Calculated properties

According to binary-encounter-Bethe (BEB) theory on Hartree-Fock orbitals with an ωB97M-V threshold, gaseous SeCl(SMe) (name: chloro(methanethiolato)selenium) (remark: this method missed its lab check) has a peak total electron-impact ionization cross section of 13.5 Å².
According to r2SCAN, an In atom (bonded to 6 O; 3.84 Å from the defect) at interstitial H (charge -1; as H on metal; nearest metals Zn at 1.6 Å, In at 1.9 Å, Zn at 2.2 Å, In at 3.2 Å and In at 3.2 Å) in a-In-Zn-O (cation ratio In:Zn = 1:1) (remark: such values missed their lab check, which had only other elements; a learned potential made the glass; usually not the lowest form at this charge) has a quadrupole coupling C_Q of ¹¹⁵In of 79 MHz and a field-gradient asymmetry η of 0.52.
According to RPBE, a single Ta adatom on Cu(100) under 1.5% of biaxial tension (remark: the same calculation in r2SCAN+rVV10 missed its lab check on metal adatoms; functionals disagree on its spin) has an adsorption energy from the free atom (negative if bound) of -3.854 eV.
According to optB86b-vdW on r²SCAN geometries, vacancy-assisted potassium migration in cubic RuTi (Pm-3m) (occupying the Ti lattice site, associated with a missing Ti atom) (remark: not checked against measurements; an upper bound; activation energies built on it missed their lab check) has a migration barrier (in all three dimensions) of 2.61 eV and a top of the highest hop in which the guest moves (above the lowest guest-vacancy pair) of 0.74 eV.
According to optB86b-vdW on r²SCAN geometries, Sn in solid solution in hexagonal Re (P6_3/mmc) (remark: the same calculation in r2SCAN missed its lab check on differences between solutes) has an equilibrium activation energy of diffusion by vacancies, from its most stable site of 4.73 eV.
According to DD-PBE0 on HSE06 geometries, a complex of a carbon dopant on an oxygen site and a germanium dopant on a gallium site (C_O–Ge_Ga) in β-Ga2O3 (charge 0, spin 1/2, on the Ga site with 4 O at a mean 1.84 Å and the O site with 3 Ga at a mean 1.87 Å, about C1 symmetry, nucleus: Ge with 3 O at 1.79 to 1.81 Å and 1 C at 1.83 Å, part of the defect, 1.83 Å from the atom with the most spin) (remark: the isotropic part lacks core polarization) has an isotropic ⁷³Ge hyperfine coupling a of 29.9 MHz and an axial ⁷³Ge hyperfine coupling b (A∥ = a + 2b) of -1.36 MHz.
At the HSE06 level, a manganese dopant on a hafnium site (Mn_Hf) in tetragonal HfSiO4 (I4_1/amd) (charge +2, spin 5/2, about Cs symmetry, nucleus: O with 1 Si at 1.64 Å and 1 Hf at 2.15 Å, 2.83 Å from the atom with the most spin, mean of 2 alike) shows a net p spin on the atom (in its PAW sphere) of 0.538 electrons.
At the rev-vdW-DF2 level, the reaction C2H2* → CHC* + H* on Al-terminated NiAl(100) (remark: not checked against measurements) shows a reaction energy (each species adsorbed separately) of 0.50 eV.